Simulation summary

| crystal | case | theory | remark | result |
|---|---|---|---|---|
| NH2/H-terminated AlN(10-10) (one NH2 on each surface Al, one H on each surface N) | band of the antisymmetric Hf-N stretch of NH2 bonded to Hf (2 modes per cell) at the reacting site before the step N-H* + N-Hf(NH2)3* → (N)2Hf(NH2)2* + NH3 (earlier: HfCl4 binds at N-H and loses Cl as HCl, then NH3 replaces the grafted group's Cl with NH2, releasing HCl (three times)), 0.9 nm² surface cell | rev-vdW-DF2 | - | mean length of the bonds involved in the stretch 2.091 Å |
| clean Si0.25Ge0.75(001)-2×1 | band of the Si-Si stretch of SiH3 bonded to Si (mixed with the motion of the slab's own bonds; one mode per cell) at the reacting site after the step Si2H6(g) → Si2H5* + H* (at the two atoms of one dimer (bare Si and bare Si)), 2.5 nm² cell | rev-vdW-DF2 | the product may have lower forms | mean length of the bonds involved in the stretch 2.354 Å |
| amorphous InGaZnO4 with 6.9 OH per nm² | band of the Si-O stretch of O bonded to Ga and Si (mixed with the Ga-O stretch of O bonded to Ga and Si; one mode per cell) at the reacting site before the step O-H* + O-SiMe2(NMe2)* → (O)2SiMe2* + HNMe2 (earlier: SiMe2(NMe2)2 binds at O-H and loses NMe2 as HNMe2), 1.2 nm² cell | PBEsol | one small patch, and a learned potential made the glass | mean length of the bonds involved in the stretch 1.631 Å |
| hydroxylated α-cristobalite SiO2(101) (single silanols, 4.9 OH/nm²) | band of the O-H stretch of weakly hydrogen-bonded OH bonded to Si (the higher in wavenumber of 2 such; 2 modes per cell) at the reacting site after the step O-MoOCl3* + H → O-MoOCl2* + HCl (earlier: MoOCl4 binds at O-H and loses Cl as HCl), 1.6 nm² surface cell | rev-vdW-DF2 | the product may have lower forms | mean length of the bonds involved in the stretch 0.977 Å |
| TiN(100) (bare) | band of the antisymmetric Ti-N stretch of N bonded to Mo and five Ti (the lower in wavenumber of 2 such; one mode per cell) at the reacting site after the step MoO2Cl2 → MoO2Cl* + Cl*, 1.2 nm² surface cell | PBEsol | the product may have lower forms | mean length of the bonds involved in the stretch 2.151 Å |
| Si(100)-(2×1), with one NH2 and one H on each dimer, and every NH2 on the same side of the row | band of the antisymmetric C-H stretch of CH3 bonded to N (the lower in wavenumber of 2 such; 3 modes per cell) at the reacting site after the step N-H* + Hf(NEtMe)4 → N-Hf(NEtMe)3* + HNEtMe, 1.2 nm² cell | rev-vdW-DF2 | the product may have lower forms | mean length of the bonds involved in the stretch 1.111 Å |
| bare Al(111) | band of the symmetric Si-C stretch of CH3 bonded to Si (one mode per cell) at the reacting site after the step SiMe3(NMe2) → SiMe3* + NMe2*, 1.1 nm² cell | rev-vdW-DF2 | the product may have lower forms | mean length of the bonds involved in the stretch 1.896 Å |
| hydroxylated monoclinic HfO2(-111), with 2.3 terminal OH and 2.3 bridging OH per nm² | band of the symmetric C-F stretch of CF bonded to C and two F (mixed with the skeletal bend at C bonded to C and two O; C-C stretch of C bonded to C and two O; one mode per cell) at the reacting site after the step OH* + CF3COOH → O2CCF3* + H2O, 1.3 nm² cell | PBEsol | the product may have lower forms | mean length of the bonds involved in the stretch 1.345 Å |
| Ru(0001) with no preadsorbed species | band of the symmetric Co-C stretch of CH bonded to two C and Co (one mode per cell) at the reacting site after the step CoCp(CO)2 → Co(C5H5)(CO)* + CO*, 1.0 nm² surface cell | PBEsol | the product may have lower forms | mean length of the bonds involved in the stretch 2.051 Å |
| β-Si3N4(0001) functionalized with NH2 at 6.0/nm² and NH at 6.0/nm² | band of the Si-N stretch of NH2 bonded to Si (mixed with the motion of the slab's own bonds; one mode per cell) at the reacting site after the step N-HfCl2(NH2)* + NH3 → N-HfCl(NH2)2* + HCl (earlier: HfCl4 binds at N-H and loses Cl as HCl, then NH3 replaces the grafted group's Cl with NH2, releasing HCl), 1.5 nm² surface cell | r2SCAN+rVV10 | the product may have lower forms | mean length of the bonds involved in the stretch 1.734 Å; Cartesian force constant of the bonded pair projected onto the bond axis 18.8 eV/Å² |
| hydroxylated tetragonal SrTiO3(001), SrO-ended, with 3.3 OH that bridge two Sr and 3.3 lattice OH per nm² | band of the Ti-O stretch of OH bonded to two Sr and Ti (mixed with the symmetric Sr-O stretch of OH bonded to two Sr and Ti; skeletal bend at OH bonded to two Sr and Ti; 3 modes per cell), 1.2 nm² cell | PBEsol | the real surface's full reconstruction is left out | mean length of the bonds involved in the stretch 2.069 Å |
| anatase TiO2(101), bare | band of the Ti-O stretch of O bonded to Hf and two Ti (mixed with the symmetric Hf-O stretch of O bonded to Hf and two Ti; one mode per cell) at the reacting site after the step HfCl4 → HfCl3* + Cl*, 1.2 nm² surface cell | rev-vdW-DF2 | the product may have lower forms | mean length of the bonds involved in the stretch 1.907 Å |
| hydroxylated α-Al2O3(0001) with a bridging OH density of 15.3 nm⁻² | band of the antisymmetric Al-C stretch of CH3 bonded to Al (one mode per cell) at the reacting site after the step O-SiMe3* + AlMe3 → O-AlMe2* + SiMe4 (earlier: SiMe3(NMe2) binds at O-H and loses NMe2 as HNMe2), 1.4 nm² surface cell | r2SCAN+rVV10 | the product may have lower forms | mean length of the bonds involved in the stretch 1.996 Å; Cartesian force constant of the bonded pair projected onto the bond axis 10.2 eV/Å² |
| GaN(10-10) (bare) | band of the antisymmetric Ga-N stretch of N bonded to three Ga and Mo (the 3rd highest in wavenumber of 3 such; one mode per cell) at the reacting site after the step MoO2Cl2 → MoO2Cl* + Cl*, 1.0 nm² surface cell | rev-vdW-DF2 | the product may have lower forms | mean length of the bonds involved in the stretch 2.030 Å |
| Si0.5Ge0.5(100)-(2×1), with one H on each dimer atom | band of the Ge-H stretch of GeH bonded to Ge and two Si (one mode per cell) at the reacting site after the step Si-H* + Hf(NEtMe)4 → Si-Hf(NEtMe)3* + HNEtMe, 1.2 nm² cell | r2SCAN+rVV10 | one random arrangement of the alloy; the product may have lower forms | mean length of the bonds involved in the stretch 1.544 Å; Cartesian force constant of the bonded pair projected onto the bond axis 14.7 eV/Å² |
| Ir(111) with no preadsorbed species | band of the antisymmetric C-H stretch of CH3 bonded to Ga (4 modes per cell) at the reacting site after the step GaMe3 → GaMe2* + Me*, 1.0 nm² surface cell | rev-vdW-DF2 | the product may have lower forms | mean length of the bonds involved in the stretch 1.101 Å |
| Ge(100)-(2×1) with coadsorbed SH and H (one pair per dimer, all SH along one edge of the dimer row) | band of the S-H stretch of SH bonded to Ge (one mode per cell) at the reacting site before the step S-H* + HfCl4 → S-HfCl3* + HCl, 1.3 nm² surface cell | rev-vdW-DF2 | - | mean length of the bonds involved in the stretch 1.359 Å |
| hydroxylated monoclinic ZrO2(-111), with 4.5 bridging OH per nm² | band of the Hf-Cl stretch of Cl bonded to Hf (mixed with the Hf-O stretch of O bonded to Hf and three Zr; one mode per cell) at the reacting site after the step O-H* + O-HfCl3* → (O)2HfCl2* + HCl (earlier: HfCl4 binds at O-H and loses Cl as HCl), 1.3 nm² cell | r2SCAN+rVV10 | the product may have lower forms | mean length of the bonds involved in the stretch 2.363 Å; Cartesian force constant of the bonded pair projected onto the bond axis 12.1 eV/Å² |
| bare W(110) | band of the W-C stretch of CH bonded to two C and W (mixed with the skeletal bend at CH bonded to two C and two W; skeletal bend at CH bonded to two C and W; the lower in wavenumber of 2 such; one mode per cell) at the reacting site after the step aniline → NHPh* + H* (aniline dissociates at a bond to H), 1.1 nm² cell | rev-vdW-DF2 | the product may have lower forms | mean length of the bonds involved in the stretch 2.250 Å |
| zinc-blende ZnS(110), with one H2S for each top Zn, a third of them split into SH and H | band of the S-H stretch of weakly hydrogen-bonded SH2 bonded to Zn (one mode per cell) at the reacting site after the step S-H* + HfCl4 → S-HfCl3* + HCl, 1.2 nm² cell | rev-vdW-DF2 | the product may have lower forms | mean length of the bonds involved in the stretch 1.378 Å |
| bare Mo(110) | band of the antisymmetric N-C stretch of CH3 bonded to N (mixed with the rock of CH3 bonded to N; one mode per cell) at the reacting site before the step NMe2* → MeN=CH2* + H* (earlier: NMe2 is adsorbed alone), 1.1 nm² cell | rev-vdW-DF2 | - | mean length of the bonds involved in the stretch 1.474 Å |